r2SCAN meta-GGA run on cubic Cu (#225), free-standing (111) slab, 3.1 nm thick,, 15 atomic planes, ordered array of 9 F adatoms per nm² on the upper surface, at 300 K, current flow in the [10-1] direction, resolved by projecting onto atom-centered spheres finished: share of the ballistic conductance carried by surface states (over 75% of their weight within 5 Å of the surface) = 0.0 %
r2SCAN meta-GGA run on cubic ScAl3 (#221), free-standing (110) slab, 3.03 nm thick,, 21-atomic-layer slab, Al termination on both surfaces, 300 K, current ∥ [001], atomic-sphere projection finished: share of the ballistic conductance carried by surface states (over 75% of their weight within 5 Å of the surface) = 11 %
r2SCAN meta-GGA run on tetragonal WSi2 (#139), free-standing (101) slab, 2.97 nm thick,, 30 atomic planes, both surfaces ending in Si 0.99 Å above the adjacent W plane as cut, current in the [010] direction at 300 K, from atomic-sphere projections finished: share of the ballistic conductance carried by surface states (over 75% of their weight within 5 Å of the surface) = 53 %
r2SCAN meta-GGA run on CuAl2 (I4/mcm), free-standing 3 nm thick (101) film, 48 atomic layers, both faces Al-terminated and cut 0.34 Å above the next Cu layer, 300 K, current along [1-1-1], by projection on atomic spheres finished: share of the ballistic conductance carried by surface states (over 75% of their weight within 5 Å of the surface) = 0.0 %
r2SCAN meta-GGA run on Rh (Fm-3m), free-standing 3.04 nm thick (100) film, 16 atomic layers, 300 K, current along [011], by projection on atomic spheres finished: share of the ballistic conductance carried by surface states (over 75% of their weight within 5 Å of the surface) = 2 %
r2SCAN meta-GGA run on cubic Ta (#229), free-standing (100) slab, 2.98 nm thick,, 18-layer slab at 300 K, current in the [001] direction, from site projections within atomic spheres finished: share of the ballistic conductance carried by surface states (over 75% of their weight within 5 Å of the surface) = 2 %
r2SCAN meta-GGA run on cubic CoSi2 (#225), free-standing (111) slab, 3.07 nm thick,, 30-atomic-layer slab, Si-terminated on both sides, unrelaxed spacing of 0.77 Å to the subsurface Co layer, ordered O adlayer (8.2 atoms/nm²) on the top surface, T = 300 K, transport along [10-1], projected onto atomic spheres finished: share of the ballistic conductance carried by surface states (over 75% of their weight within 5 Å of the surface) = 6 %
r2SCAN meta-GGA run on cubic Mo (#229), free-standing (100) slab, 3.94 nm thick,, 25-layer slab at 300 K, current in the [001] direction, from site projections within atomic spheres finished: share of the ballistic conductance carried by surface states (over 75% of their weight within 5 Å of the surface) = 18 %
r2SCAN meta-GGA run on Au (Fm-3m), free-standing 3.1 nm thick (100) film, 15 atomic layers, 300 K, current along [011], by projection on atomic spheres finished: share of the ballistic conductance carried by surface states (over 75% of their weight within 5 Å of the surface) = 0.0 %
r2SCAN meta-GGA run on cubic TiN (#225), free-standing (100) slab, 4.02 nm thick,, 19-layer slab at 300 K, current in the [011] direction, from site projections within atomic spheres finished: share of the ballistic conductance carried by surface states (over 75% of their weight within 5 Å of the surface) = 1 %